harmonic transition-state theory on RPBE//rev-vdW-DF2 run on SiH2OCH3* → CH3O* + SiH2* on Si-terminated NbSi2(10-12) (remark: the surface itself rearranges) finished: log10 of the forward rate constant in s⁻¹ (200 °C) = 11.5, log10 of the forward rate constant in s⁻¹ (300 °C) = 11.8, log10 of the forward rate constant in s⁻¹ (400 °C) = 12.0
LDA run on perovskite SrTiO3 with 6 Ti replaced by Zr in a supercell of 8 formula units, single SQS, zero stress, space group P21, pseudocubic axes with a ≤ b ≤ c (remark: the same calculation in r2SCAN+rVV10 missed its lab check; the cell is polar, so this may be a frozen ferroelectric's response; omits the quantum motion that keeps real SrTiO3 non-polar) finished: soft-mode frequency along a = 200 cm-1, soft-mode frequency along b = 187 cm-1, soft-mode frequency along c = 84 cm-1, soft-mode share of the ionic permittivity along a = 0.13, soft-mode share of the ionic permittivity along b = 0.16, soft-mode share of the ionic permittivity along c = 0.12
CCSD(T)//ωB97X-D3(BJ) run on the gas-phase dissociation LiCl → Li + Cl (remark: not checked against measurements) finished: bond dissociation energy at 0 K = 4.78 eV
r²SCAN run on reduced-density amorphous InGaZnO4 (ρ = 5.24 g cm⁻³), Ga atom (bonded to 4 O; 2.77 Å from the defect) at an O vacancy holding one H (charge +1; as H on metal; the missing O was bonded to 2 Ga and 1 Zn; nearest metals Ga at 1.7 Å, Zn at 1.8 Å, Ga at 2.8 Å, Zn at 3.4 Å and Ga at 3.7 Å) (remark: not checked against measurements; a learned potential made the glass; the structure isn't a minimum in HSE06; includes a lasting rearrangement of the glass; without the cell's charged background, about 0.2 eV higher per unit of positive charge; with the core hole its sign may differ) finished: initial-state Ga 1s binding-energy shift (relative to its element's mean in the defect-free film) = 0.60 eV, initial-state Ga 1s binding-energy shift (relative to the same atom without the defect) = 0.47 eV
PBEsol run on ZrO2, polar orthorhombic phase (Pca21), (101) thin film under -1% epitaxial strain, equal biaxial, single-domain, Cartesian 1 along the longest lattice vector, 3 along +P with fluorite as the zero of polarization (remark: not checked against measurements) finished: elastic constant C44 = 85 GPa, elastic constant C55 = 90 GPa, elastic constant C66 = 128 GPa
r²SCAN+rVV10 run on (21-30) 180° domain wall in wurtzite MgSe, kinked IDB*, kink spacing 2½ cells, migrating by kink motion, +3% biaxial strain perpendicular to the polar axis finished: mean bond length of Mg (inside a domain) = 2.597 Å, mean bond length of Mg (at the wall) = 2.598 Å, mean bond length of Mg (at the moving wall's transition state) = 2.615 Å
r²SCAN run on amorphous phase of In-Ga-Zn-O with 3:1:1 cation stoichiometry, O atom (bonded to 1 In and 3 Zn; to 1 In and 2 Zn without the defect; 2.68 Å from the defect) at interstitial H (charge +1; as a hydroxyl; nearest metals Zn at 2.5 Å, In at 2.7 Å, Zn at 2.7 Å, In at 2.8 Å and Zn at 2.8 Å) (remark: not checked against measurements; a learned potential made the glass; without the cell's charged background, about 0.2 eV higher per unit of positive charge; with the core hole its sign may differ) finished: initial-state O 1s binding-energy shift (relative to its element's mean in the defect-free film) = -0.09 eV, initial-state O 1s binding-energy shift (relative to the same atom without the defect) = 0.20 eV
transition-state theory on ωB97M-V//r²SCAN+rVV10 run on amorphous HfO2 with 6.7 OH per nm², reaction O-[C3H9Si]* + Hf(NMe2)4 → O-Hf(NMe2)3* + [C3H9Si]NMe2 (Hf(NMe2)4 = tetrakis(dimethylamido)hafnium) at a full inhibitor layer of (diethylamino)trimethylsilane (bound by SiMe3(NEt2) + H* → SiC3H9* + C4H11N; 2.5 per nm²), 1.19 nm² cell, gas at 10 Pa (remark: not checked against measurements; an unconfirmed saddle; one patch of a glass that a learned potential made; other bonds change too; with estimated vibrations) finished: log10 of the net rate per site in s⁻¹, ignoring competing reactions (150 °C) = -17.5, log10 of the net rate per site in s⁻¹, ignoring competing reactions (250 °C) = -15.6, log10 of the net rate per site in s⁻¹, ignoring competing reactions (350 °C) = -14.3
r²SCAN run on amorphous phase of In-Ga-Zn-O with 10:1:1 cation stoichiometry, In atom (with a share of the trapped electrons; neighbours O at 2.10, 2.11, 2.16 and 2.29 Å; nearest metal In at 3.20 Å; 2.28 Å from the defect) at an O vacancy (charge 0; the missing O was bonded to 3 In; nearest metals In at 1.8 Å, In at 2.3 Å, In at 2.3 Å, In at 3.1 Å and In at 3.6 Å) (remark: a learned potential made the glass; it may ionize in a larger cell) finished: gain of s electrons in the atom's sphere (relative to the same atom without the defect) = 0.07
ωB97M-V//ωB97X-D3(BJ) run on gas-phase dissociative electron attachment e⁻ + n-C5H12 → nBu⁻ + CH3, parent molecule: pentane (remark: not checked against measurements) finished: thermochemical threshold energy at 0 K = 3.81 eV
LAK + Landauer transport run on MnP-type NiSi (101) twin boundary with S in place of Ni, with 0.99 solute atoms per square nanometre (remark: the same calculation in r2SCAN missed its lab check on pure metals' clean boundaries; a lower structure may exist; may not be converged) finished: specific resistance added to the clean boundary's = -0.12 fΩ m², specific resistance = 1.63 fΩ m², mean electron reflection probability = 50.2 %, Landauer conductance per area = 0.3077 ×10¹⁵ S/m²
RPBE//rev-vdW-DF2 run on splitting of chemisorbed Ir(CH2CHCHCH2) into a iridium adatom and adsorbed CH2CHCHCH2 on Ir(111) (remark: this method puts whole depositions too far uphill) finished: reaction energy (each species adsorbed separately) = 1.02 eV
r²SCAN+rVV10 run on polar orthorhombic (Pca21) Hf0.5Zr0.5O2 with Er on 6.25% of the cation sites and compensating vacancies on 1.56% of the O sites, (111) film at -2% biaxial strain, one quasi-random Hf15Zr15Er2O63 cell (remark: not checked against measurements) finished: lattice constant a = 5.209 Å, lattice constant b = 5.023 Å, lattice constant c = 5.068 Å
PBEsol run on single copper adatom on a pseudomorphic palladium monolayer on copper (111) (remark: not checked against measurements; the adatom is metastable, as it's lower once it enters or rearranges the surface; the adatom is partly embedded, or the surface buckles under it; the added element's arrangement is assumed) finished: hopping diffusion barrier in the easiest direction = 0.077 eV
r²SCAN+rVV10 run on tetragonal ZrO2 (P42/nmc) whose cation sites are 12.5% Gd and 6.25% Ti and whose O sites are 3.12% vacant for charge compensation, zero stress, one Zr26Gd4Ti2O62 special quasirandom structure (SQS) (remark: not checked against measurements; the tetragonal cell is distorted, and is tetragonal only on average; the cell is held, and may deform if free) finished: mean optical permittivity = 5.05
PBEsol on r²SCAN+rVV10 geometries run on Ca2ZrO4 in the Ruddlesden-Popper structure, Pbca (No. 61), (001) film strained biaxially by 0%, axes of the Ruddlesden-Popper aristotype cell, a ≤ b (remark: not checked against measurements) finished: mean Born effective charge of Ca along a = 2.31 e, mean Born effective charge of Ca along b = 2.31 e, mean Born effective charge of Ca along c = 2.52 e, mean Born effective charge of Zr along a = 5.71 e, mean Born effective charge of Zr along b = 5.71 e, mean Born effective charge of Zr along c = 4.86 e